Computed values

formula; symmetry; case; functional; remark; surface energy [J/m2]
ScNi2Ge2; I4/mmm; (100) surface, 7.7 Å film; vdW-DF-C09; doubtful: it includes the strain energy of another functional's geometry; 2.0
scandium nickel phosphide (ScNiP); Pnma, #62; (001) surface plane, film 7.0 angstroms in thickness; PBEsol; -; 2.1